Computed values

CrV$_{2}$NbN$_{4}$ [C2/m, monoclinic] | r2SCAN | magnetic moment per atom 0.66 μB per atom